Calculated properties

| formula | space group | case | functional | remark | result |
|---|---|---|---|---|---|
| AgPd8Fe2 | No. 12 | - | HSE06 | - | density of states within about 0.4 eV of the Fermi energy 0.405 states/eV per atom; electron spin polarization in an energy window around EF -48.67 %; largest on-site spin moment 3.788 μB |
| AlIrTh | No. 157 | Fe_Ir (next to 3 Al and 6 Th), 1 in 9 | PBEsol | - | density of states within about 0.4 eV of the Fermi energy 0.685 states/eV per atom |
| GaK | No. 62 | neutral Va_Ga, 32-atom cell | PBEsol | - | density of states within about 0.4 eV of the Fermi energy 0.398 states/eV per atom |
| AlCrTiC | No. 187 | neutral Va_Al (next to 6 Al and 6 Cr), 32-atom cell | r²SCAN | - | density of states within about 0.4 eV of the Fermi energy 0.494 states/eV per atom; electron spin polarization in an energy window around EF 15.30 %; net spin magnetisation per cell 13.91 μB |
| Hf2InN | R-3m | C substituting for N, 1 in 7 | WC | - | density of states within about 0.4 eV of the Fermi energy 0.362 states/eV per atom |
| AlAg2 | No. 189 | neutral Ag_Al (site 2 of 2), 27-atom cell | OFR2 | doubtful | density of states within about 0.4 eV of the Fermi energy 0.203 states/eV per atom |
| Hf5VNb2Co4 | I4/mmm | - | PBEsol | - | density of states within about 0.4 eV of the Fermi energy 1.023 states/eV per atom; electron spin polarization in an energy window around EF 13.96 %; largest on-site spin moment 1.038 μB |
| CaYIr2Ga | C2 | neutral Ca-on-Y antisite, 35-atom cell | optPBE-vdW | - | density of states within about 0.4 eV of the Fermi energy 0.497 states/eV per atom |
| Al2W12MoNb | No. 12 | - | HISS | - | density of states within about 0.4 eV of the Fermi energy 0.388 states/eV per atom; enthalpy of mixing ΔH_mix from the R-3m end members MoW6Al and NbW6Al -0.912 meV atom⁻¹ |
| CuYMg | No. 57 | - | optB88-vdW | - | density of states within about 0.4 eV of the Fermi energy 0.702 states/eV per atom |
| PtRhMo2 | No. 25 | neutral Pt_Rh, 32-atom cell | PBEsol | - | density of states within about 0.4 eV of the Fermi energy 0.622 states/eV per atom |
| TaPd | P4/nmm | Y substituting for Pd, 1 in 16 | r2SCAN+SOC | - | density of states within about 0.4 eV of the Fermi energy 0.659 states/eV per atom |
| Zr3Co8Ni | Cm | - | HSE06 | - | density of states within about 0.4 eV of the Fermi energy 0.413 states/eV per atom; electron spin polarization in an energy window around EF 7.75 %; largest on-site spin moment 1.999 μB |
| W3TaSe8 | No. 187 | - | GFN1-xTB (tight binding) | - | density of states within about 0.4 eV of the Fermi energy 0.322 states/eV per atom |
| Al3GaN2As2 | No. 156 | Ge_As (next to 4 Al), 1 in 8 | PBEsol | - | density of states within about 0.4 eV of the Fermi energy 0.165 states/eV per atom |
| Ga3Zn4AgSr2 | No. 115 | neutral Ag_Ga (5-fold site), 30-atom cell | HSE06 | - | density of states within about 0.4 eV of the Fermi energy 0.334 states/eV per atom |
| Ga9Fe2La | No. 191 | neutral Ga_i, 24-atom cell | r²SCAN | - | density of states within about 0.4 eV of the Fermi energy 0.293 states/eV per atom |
| CuLaP | No. 63 | - | BLYP | - | density of states within about 0.4 eV of the Fermi energy 0.624 states/eV per atom |
| Sn4SbP2 | No. 166 | Al_Sn (6-fold site), 1 in 16 | TASK | - | density of states within about 0.4 eV of the Fermi energy 0.289 states/eV per atom |
| Co6HfGe4Si2 | No. 149 | Zn_Ge (site 1 of 3), 1 in 12 | OFR2 | doubtful: the cells may differ in a second way, such as a distortion that only some of them made, so their differences needn't come from the stated change | density of states within about 0.4 eV of the Fermi energy 0.579 states/eV per atom |
| Ca2Pd6Sb | C2/m | Co substituting for Pd (10-fold site), 1 in 24 | HISS | - | density of states within about 0.4 eV of the Fermi energy 0.358 states/eV per atom; electron spin polarization in an energy window around EF 1.20 %; net spin magnetisation per cell 2.109 μB; largest on-site spin moment 2.506 μB |
| AuCuSn2 | P1 | neutral Cu interstitial, 24-atom cell | HSE06 | - | density of states within about 0.4 eV of the Fermi energy 0.317 states/eV per atom |
| NbSe2 | No. 194 | Br_Se (site 2 of 2), 1 in 32 | HSE06+D3(BJ) | doubtful: the cells may differ in a second way, such as a distortion that only some of them made, so their differences needn't come from the stated change | density of states within about 0.4 eV of the Fermi energy 0.403 states/eV per atom |
| Ti5Zr5Ge6 | No. 38 | neutral Ge_Ti (8-fold site), 32-atom cell | LDA | - | density of states within about 0.4 eV of the Fermi energy 0.659 states/eV per atom |
| Ti2AlC MAX phase | P63/mmc | - | LDA | - | density of states within about 0.4 eV of the Fermi energy 0.418 states/eV per atom |
| AlB2-type TaB2 | No. 191 | Y_Ta, 6.25% Y | HSE06 | - | density of states within about 0.4 eV of the Fermi energy 0.265 states/eV per atom |
| In3Pt2 | No. 164 | Pd_Pt, 1 in 18 | HISS | - | density of states within about 0.4 eV of the Fermi energy 0.185 states/eV per atom |
| Pd2PtZr | No. 123 | - | optB88-vdW | doubtful: the average over energy may be far from the value at the Fermi level itself, and can even change the other way | density of states within about 0.4 eV of the Fermi energy 0.472 states/eV per atom |
| IrGe4 | No. 152 | Zn_Ge (site 2 of 3), 1 in 24 | r²SCAN | - | density of states within about 0.4 eV of the Fermi energy 0.263 states/eV per atom |
| Ga6ZrHf | No. 123 | Al_Ga (next to 8 Ga and 4 Hf), 1 in 24 | r2SCAN+rVV10 | - | density of states within about 0.4 eV of the Fermi energy 0.374 states/eV per atom |
| Ta2MnS4Se2 | No. 156 | Zr_Ta (site 1 of 2), 1 in 8 | HSE06 | not the ground state | density of states within about 0.4 eV of the Fermi energy 0.263 states/eV per atom; electron spin polarization in an energy window around EF 18.30 %; net spin magnetisation per cell 15.93 μB; largest on-site spin moment 3.765 μB |
| CuSrP | No. 187 | La_Sr, 1 in 8 | HSE06 | - | density of states within about 0.4 eV of the Fermi energy 0.211 states/eV per atom |